Simulation summary

Compound  Symmetry  Theory  Formation energy [eV per atom]
VNi2Si3  R3m, #160  r2SCAN  -0.36